PrRhGe3 (space group I4mm) / DFT (r2SCAN) / density: 7.82 g/cm^3 / E$_{hull}$ (compound itself excluded from the hull): -19 meV atom⁻¹ / electronic density of states at the Fermi level N(E$_F$): 0.29 per eV per atom
OsAl2 (space group I4/mmm) / HSE06+D3 / V/N: 13.2 A^3/atom